When gaseous Sn(O2CH)2 (name: bis(formato)tin) is calculated with binary-encounter-Bethe (BEB) theory on G0W0 levels//ωB97X-D3(BJ) (remark: not checked against measurements), the electron energy at the ionization cross section maximum is 86 eV.
When gaseous c-C4F8 (name: octafluorocyclobutane) is calculated with binary-encounter-Bethe (BEB) theory on G0W0 levels//ωB97X-D3(BJ) (remark: not checked against measurements), the electron energy at the ionization cross section maximum is 118 eV.
We ran binary-encounter-Bethe (BEB) theory on G0W0 levels//ωB97X-D3(BJ) on gaseous GeMe(OH)2 (name: dihydroxo(methyl)germanium) (remark: not checked against measurements) and found that its electron energy at the ionization cross section maximum is 78 eV.
When gaseous SO (name: sulfur monoxide) is calculated with binary-encounter-Bethe (BEB) theory on G0W0 levels//ωB97X-D3(BJ) (remark: not checked against measurements), the electron energy at the ionization cross section maximum is 80 eV.
When gaseous B(NH2)(NHtBu)2 (name: aminobis(tert-butylamino)borane) is calculated with binary-encounter-Bethe (BEB) theory on G0W0 levels//ωB97X-D3(BJ) (remark: not checked against measurements), the electron energy at the ionization cross section maximum is 74 eV.
When gaseous ZnCl2(NCMe) (name: (acetonitrile)dichlorozinc) is calculated with binary-encounter-Bethe (BEB) theory on G0W0 levels//ωB97X-D3(BJ) (remark: not checked against measurements), the electron energy at the ionization cross section maximum is 79 eV.